DFT (PBE) gives B₄MnTm₂ (Ibam) an energy of formation of 0.03 eV/atom.
rev-vdW-DF2 predicts that ScGeBi3Se7 (P3m1) has an energy of formation of -0.62 eV/atom.
MACE-MPA-0 (machine-learned potential) predicts that As₄Mg₃Pd₃ (P4̄3m) has an energy of formation of -0.32 eV/atom.
BLYP predicts that AuLiSb (P4/nmm) has an energy of formation of -0.29 eV/atom.
PET-MAD-S 1.6 (machine-learned potential) gives AgMo₃S₃ (P6₃/m) an energy of formation of -0.53 eV/atom.
DFT (PBEsol) predicts that PtGe4 (Ccce) has an energy of formation of -0.19 eV/atom.
PET-MAD-S 1.6 (machine-learned potential) gives GeTi (P3̄m1) an energy of formation of 0.10 eV/atom.
DFT (PBEsol) gives Lu₂MgO₆Ti (P4/mmm) an energy of formation of -2.90 eV/atom.
r2SCAN meta-GGA predicts that CdGeMgO₆Si (R3) has an energy of formation of -2.30 eV/atom.
DFT (PBE) predicts that a sheet of S₈Sn₃V (remark: doubtful: it includes the strain energy of another functional's geometry) has an energy of formation of -0.42 eV/atom.
r2SCAN meta-GGA gives LiO₆TaTe (Imma) an energy of formation of -2.00 eV/atom.
r2SCAN+rVV10 predicts that AlAs₂In₅Sb₄ (P3m1) (remark: doubtful: it includes the strain energy of another functional's geometry) has an energy of formation of -0.22 eV/atom.
DFT (PBE) predicts that ordered Ru₂Ge₀.₅Si₀.₅ (P6̄) has an energy of formation of -0.12 eV/atom.
PET-OMat-S+D3(BJ) (machine-learned potential) predicts that HgZnTe2 (P-4m2) has an energy of formation of -0.22 eV/atom.
PBE+U predicts that Au₂Cu₈GdRu (P6₃/mmc) has an energy of formation of -0.05 eV/atom.
DFT (PBEsol) predicts that Al₂C₄Ta₃Ti₃ (P3m1) (remark: doubtful: it includes the strain energy of another functional's geometry) has an energy of formation of -0.76 eV/atom.
DFT (PBEsol) predicts that Co₂Cu₂Ru (I4/mmm) has an energy of formation of 0.23 eV/atom.
MACE-MPA-0 (machine-learned potential) predicts that As₂Ga₅NP₂ (R3m) has an energy of formation of -0.26 eV/atom.
DFT (PBE) predicts that InN₄Sc₂Y (P2/m) has an energy of formation of -1.27 eV/atom.
r2SCAN meta-GGA predicts that ScMn2Sb2 (P-3m1) (remark: doubtful: it includes the strain energy of another functional's geometry) has an energy of formation of -0.42 eV/atom.
revPBE+D3 gives GeMg₂N₄Si (Pc) (remark: doubtful: it includes the strain energy of another functional's geometry) an energy of formation of -1.07 eV/atom.
MS2 predicts that Al₂Sb₃Sc (P6̄m2) (remark: doubtful: it includes the strain energy of another functional's geometry) has an energy of formation of -0.25 eV/atom.
r2SCAN meta-GGA predicts that Pb3GeSe4 (P4/mmm) has an energy of formation of -0.50 eV/atom.
PET-MAD-S 1.6 (machine-learned potential) gives ordered Sn₀.₂Si₀.₈C (I4̄m2) an energy of formation of -0.05 eV/atom.